Calculated properties

pristine Co(0001), O atom (bonded to O, and to 2 Co of the surface) of intact adsorbed O2, at a coverage of 1.19/nm² by r2SCAN+rVV10 (remark: at best metastable, as a reacted form is lower) -> O–O bond length 1.49 Å, d(O–Co_surf) 1.92 Å, z − z(top heavy atom of the adsorbate-free surface) 1.5 Å